* MnAu6Zn8 [R-3]: r2SCAN meta-GGA elastic constant (C11) 142 GPa, elastic constant (C12) 91.0 GPa, elastic constant (C13) 83.3 GPa, elastic constant (C33) 176 GPa, elastic constant (C44) 15.2 GPa, elastic constant (C14) 0.6 GPa
* monoclinic SrRhSb [#14]: r²SCAN+rVV10 elastic constant (C11) 91.1 GPa, elastic constant (C12) 34.9 GPa, elastic constant (C13) 41.5 GPa, elastic constant (C22) 75.3 GPa, elastic constant (C23) 56.2 GPa, elastic constant (C33) 87.9 GPa
* monoclinic Ba₈RhAu₂ [#12]: r²SCAN+rVV10 elastic constant (C44) 5.1 GPa, elastic constant (C55) 2.9 GPa, elastic constant (C66) 5.4 GPa, elastic constant (C15) 2.2 GPa, elastic constant (C25) -2.3 GPa, elastic constant (C35) -0.1 GPa
* monoclinic C₇H₆CuIN₄ [#5]: r²SCAN+rVV10 elastic constant (C11) 22.1 GPa, elastic constant (C12) 14.7 GPa, elastic constant (C13) 15.0 GPa, elastic constant (C22) 20.8 GPa, elastic constant (C23) 14.4 GPa, elastic constant (C33) 31.5 GPa
* Zr3N2S [P63/mmc]: r2SCAN meta-GGA elastic constant (C11) 353 GPa, elastic constant (C12) 128 GPa, elastic constant (C13) 144 GPa, elastic constant (C33) 363 GPa, elastic constant (C44) 166 GPa
* monoclinic Ba₂Ag₂SeS₂ [#12]: r²SCAN+rVV10 elastic constant (C44) 9.8 GPa, elastic constant (C55) 19.2 GPa, elastic constant (C66) 27.7 GPa, elastic constant (C15) -0.6 GPa, elastic constant (C25) 3.7 GPa, elastic constant (C35) -6.4 GPa
* orthorhombic Rh₅PtAl₆ [#65]: r2SCAN meta-GGA elastic constant (C11) 343 GPa, elastic constant (C12) 128 GPa, elastic constant (C13) 182 GPa, elastic constant (C22) 341 GPa, elastic constant (C23) 183 GPa, elastic constant (C33) 245 GPa
* monoclinic Ba₈CaAu₄ [#12]: r2SCAN meta-GGA elastic constant (C44) 7.6 GPa, elastic constant (C55) 6.7 GPa, elastic constant (C66) 5.5 GPa, elastic constant (C15) 0.4 GPa, elastic constant (C25) 2.7 GPa, elastic constant (C35) -1.3 GPa
* hexagonal La₃Mg₃PdPt₂ [#189]: r2SCAN meta-GGA elastic constant (C11) 94.1 GPa, elastic constant (C12) 50.8 GPa, elastic constant (C13) 62.5 GPa, elastic constant (C33) 107 GPa, elastic constant (C44) 32.2 GPa
* triclinic SrFeF₆ [#2]: r²SCAN+U elastic constant (C44) 33.9 GPa, elastic constant (C55) 31.2 GPa, elastic constant (C66) 24.5 GPa, elastic constant (C14) 18.7 GPa, elastic constant (C15) -11.6 GPa, elastic constant (C16) -9.0 GPa
* monoclinic Ba₈Cr₃N₈ [#12]: r2SCAN meta-GGA elastic constant (C46) 0.1 GPa
* triclinic Ca₂TaVO₆ [#2]: r²SCAN+U elastic constant (C24) 0.8 GPa, elastic constant (C25) 1.0 GPa, elastic constant (C26) -1.0 GPa, elastic constant (C34) 3.1 GPa, elastic constant (C35) -0.8 GPa, elastic constant (C36) -4.3 GPa
* monoclinic Ti₈TaBi₂ [#12]: r2SCAN meta-GGA elastic constant (C44) 48.4 GPa, elastic constant (C55) 52.8 GPa, elastic constant (C66) 56.9 GPa, elastic constant (C15) -5.8 GPa, elastic constant (C25) 18.1 GPa, elastic constant (C35) -10.9 GPa
* C12H11NO2S [P-1]: r²SCAN+rVV10 elastic constant (C45) 0.0 GPa, elastic constant (C46) 1.5 GPa, elastic constant (C56) -1.5 GPa
* trigonal CsYGeCl₆ [#149]: r²SCAN+rVV10 elastic constant (C11) 27.1 GPa, elastic constant (C12) 21.7 GPa, elastic constant (C13) 12.4 GPa, elastic constant (C33) 12.8 GPa, elastic constant (C44) 7.4 GPa, elastic constant (C15) 3.9 GPa
* triclinic Np₂Cl₈F [#2]: r²SCAN+rVV10 elastic constant (C11) 17.8 GPa, elastic constant (C12) 5.9 GPa, elastic constant (C13) 7.8 GPa, elastic constant (C22) 28.5 GPa, elastic constant (C23) 18.8 GPa, elastic constant (C33) 47.5 GPa